r²SCAN+SOC predicts that Ca3(AsO4)2 [C2/m] has a spin splitting ΔE<sub>VB</sub> of 0.00 meV, a linear-in-k valence-band spin-splitting parameter of 0.00 eV Å, an energy separation of the spin-split conduction bands of 0.00 meV and a linear spin-splitting coefficient of the conduction band of 0.00 eV Å. r²SCAN+SOC predicts that Li<sub>2</sub>HgHfF<sub>8</sub> [No. 82] has a spin splitting ΔE<sub>VB</sub> of 77 meV and an energy separation of the spin-split conduction bands of 0.00 meV. r²SCAN+SOC gives AgTiO(AsO4) [C2/c] a spin splitting ΔE<sub>VB</sub> of 0.00 meV, a linear-in-k valence-band spin-splitting parameter of 0.00 eV Å, an energy separation of the spin-split conduction bands of 0.00 meV and a linear spin-splitting coefficient of the conduction band of 0.00 eV Å. r²SCAN+SOC gives C16H14N2O [P21/m] a spin splitting ΔE<sub>VB</sub> of 0.00 meV, a linear-in-k valence-band spin-splitting parameter of 0.00 eV Å, an energy separation of the spin-split conduction bands of 0.00 meV and a linear spin-splitting coefficient of the conduction band of 0.00 eV Å. r²SCAN+SOC predicts that IrPSe [P21/c] has a spin splitting ΔE<sub>VB</sub> of 0.00 meV, a linear-in-k valence-band spin-splitting parameter of 0.00 eV Å, an energy separation of the spin-split conduction bands of 0.00 meV and a linear spin-splitting coefficient of the conduction band of 0.00 eV Å. r²SCAN+SOC predicts that C<sub>4</sub>H<sub>8</sub>Cl<sub>2</sub>O [No. 15] has a spin splitting ΔE<sub>VB</sub> of 0.00 meV, a linear-in-k valence-band spin-splitting parameter of 0.00 eV Å, an energy separation of the spin-split conduction bands of 0.00 meV and a linear spin-splitting coefficient of the conduction band of 0.00 eV Å. r²SCAN+SOC predicts that SrHAsO<sub>4</sub>·H<sub>2</sub>O [No. 61] has a spin splitting ΔE<sub>VB</sub> of 0.00 meV, a linear-in-k valence-band spin-splitting parameter of 0.00 eV Å, an energy separation of the spin-split conduction bands of 0.00 meV and a linear spin-splitting coefficient of the conduction band of 0.00 eV Å. r²SCAN+SOC predicts that SrHgO<sub>2</sub> [No. 166] has a spin splitting ΔE<sub>VB</sub> of 0.00 meV, a linear-in-k valence-band spin-splitting parameter of 0.00 eV Å, an energy separation of the spin-split conduction bands of 0.00 meV and a linear spin-splitting coefficient of the conduction band of 0.00 eV Å. r²SCAN+SOC predicts that InIrSe<sub>3</sub> [No. 148] has a spin splitting ΔE<sub>VB</sub> of 0.00 meV, a linear-in-k valence-band spin-splitting parameter of 0.00 eV Å, an energy separation of the spin-split conduction bands of 0.00 meV and a linear spin-splitting coefficient of the conduction band of 0.00 eV Å. r²SCAN+SOC predicts that K<sub>2</sub>Sn<sub>2</sub>Si<sub>2</sub>O<sub>7</sub> [No. 164] has a spin splitting ΔE<sub>VB</sub> of 0.00 meV, a linear-in-k valence-band spin-splitting parameter of 0.00 eV Å, an energy separation of the spin-split conduction bands of 0.00 meV and a linear spin-splitting coefficient of the conduction band of 0.00 eV Å. r²SCAN+SOC gives SrY<sub>2</sub>GeN<sub>4</sub> [No. 63] a spin splitting ΔE<sub>VB</sub> of 0.00 meV, a linear-in-k valence-band spin-splitting parameter of 0.00 eV Å, an energy separation of the spin-split conduction bands of 0.00 meV and a linear spin-splitting coefficient of the conduction band of 0.00 eV Å. r²SCAN+SOC predicts that ZnHfF<sub>6</sub> [No. 148] has a spin splitting ΔE<sub>VB</sub> of 0.00 meV, a linear-in-k valence-band spin-splitting parameter of 0.00 eV Å, an energy separation of the spin-split conduction bands of 0.00 meV and a linear spin-splitting coefficient of the conduction band of 0.00 eV Å.